Computed values

IrNi3Cu3 (I4mm, no. 107) | r2SCAN | mean density of states in a window of roughly ±0.2 eV centred on EF: 0.887 states/eV per atom | electron spin polarization in an energy window around EF: -40.49 % | maximum local spin moment: 0.751 Bohr magnetons
Ta5CuAl4 (P4/mmm) | HSE06 | mean density of states in a window of roughly ±0.2 eV centred on EF: 0.373 states/eV per atom
Cu7Ge (Fm-3m, no. 225) | LDA (remark: doubtful) | mean density of states in a window of roughly ±0.2 eV centred on EF: 0.283 states/eV per atom
Hf6CN2 (P-31m, no. 162), -1% biaxial strain in the (10-10) plane | r2SCAN+SOC | mean density of states in a window of roughly ±0.2 eV centred on EF: 0.780 states/eV per atom | strain energy: 4.064 meV/atom | average in-plane stress (tensile positive): -4.212 GPa
NbMo3CN3 (P3m1, no. 156) | WC | mean density of states in a window of roughly ±0.2 eV centred on EF: 0.344 states/eV per atom
FeSCl (C2/m, no. 12) | LDA | mean density of states in a window of roughly ±0.2 eV centred on EF: 0.725 states/eV per atom | electron spin polarization in an energy window around EF: -22.24 % | maximum local spin moment: 1.024 Bohr magnetons
Ni3Si (Fm-3m, no. 225), on the lattice of Mn3Si | AM05+SOC | mean density of states in a window of roughly ±0.2 eV centred on EF: 0.689 states/eV per atom | maximum local spin moment: 0.001 Bohr magnetons
Ti2FeIr2PdTl2 (P-4m2, no. 115), on the lattice of Ti2FeIr2PdAl2 | r2SCAN | mean density of states in a window of roughly ±0.2 eV centred on EF: 0.446 states/eV per atom | electron spin polarization in an energy window around EF: 25.68 % | stiffness matrix element C11: 439.4 GPa | stiffness matrix element C12: 205.7 GPa | stiffness matrix element C13: 346.4 GPa | stiffness matrix element C33: 337.2 GPa